First-principles data

Within DFT-PBEsol, TiNb₂Ru₃ intermetallic (space group P4/mmm, No. 123) is found to have a density of states within about 0.2 eV of the Fermi level of 0.957 states/eV per atom, a shear modulus (Hill average) of 79.67 GPa, a Young's modulus (Hill average) of 216.0 GPa, an elastic constant C11 of 366.4 GPa, an elastic constant C12 of 182.4 GPa and an elastic constant C13 of 201.1 GPa.
Within DFT-PBEsol, ordered Na₀.₅Li₀.₅BeSb (space group P3̄m1, No. 164) (remark: without LO-TO splitting) is found to have a highest zone-center phonon frequency of 484 cm⁻¹.
Within DFT-r2SCAN, ZnTa2O6 (space group C2/m) is found to have a formation energy of -2.71 eV per atom.
CsLiZnTe₂ (cesium lithium zinc telluride) (space group P3m1, No. 156) was studied in optB86b-vdW, where its mean electron effective mass equals 0.13 electron masses.